DFT results

Compound; Case; Theory; Remark; Segregation energy from a substitutional site in bulk CoSi (negative if bound) [eV]
S substituting for Co at the coincidence interface of B20 CoSi(001) with bcc Ta(110); substituting for Co 0.2 Å from the interface plane, one solute atom per 1.15 nm², matched at 6:15 surface cells, rotated by 1°, Ta strained by 2.7% and -3.2%; r2SCAN meta-GGA; "not checked against measurements; an idealized interface, with no sites tried inside the Ta; r2SCAN probably overstates its magnetism; a lower, rearranged form isn't counted; the host has moments that may be an artifact; the interface was relaxed in a higher electronic state; the solute relaxes over 1 Å off that site"; -3.51